[HSE06] Ti4ScHf3As4 (I4mm): calculated band gap = 0.00 eV
[r2SCAN+SOC] Zn3CaSr2Ba6 (Cmm2): calculated band gap = 0.00 eV
[HSEsol+SOC] Pt3SrSi2 (P6/mmm): calculated band gap = 0.00 eV
[HISS] Al5N2P3 (R3m), -2.4% [11-20] uniaxial strain, lateral dimensions fixed: calculated band gap = 0.97 eV